Calculated properties

Formula, Symmetry, Method, Enthalpy of formation [eV atom⁻¹]
Al₂C, "P6₃/mmc, No. 194", DFT-r2SCAN, -0.07
MgHg₇O₈, "P3m1, No. 156", DFT-HSE06, -0.43
KCa₂Nb₃O₁₀, "P2₁/m, No. 11", DFT-HSE06, -2.90
ZnCrO₄, "Cmcm, No. 63", r2SCAN+rVV10, -1.81
dugganite-type Pb₃Zn₃V₂TeO₁₄, -, r2SCAN+rVV10, -1.86
BaRu2O6, P-31m, DFT-r2SCAN, -1.67
RaTi2O5, Pnma, r2SCANh, -3.38
CdAlSbSe, R3m, DFT-r2SCAN, -0.55
ZnSc₃N₂, "P6₃/mmc, No. 194", DFT-r2SCAN, -1.49
ZrPd₆Cu, "P4/mmm, No. 123", DFT-r2SCAN, -0.47
BaLaGaO₄, "P2₁2₁2₁, No. 19", DFT-r2SCAN, -2.99
Cd₃ZnSe₄, "I4̄2m, No. 121", DFT-HSE06, -0.78
NbO₂F, "Cc, No. 9", DFT-r2SCAN, -3.06
K₃Tl₄Te₄, "Immm, No. 71", DFT-r2SCAN, -0.70
MnSb₂O₆, "P321, No. 150", r2SCAN+U, -1.79
BiMnO(AsO4), P-1, r2SCAN+U, -1.69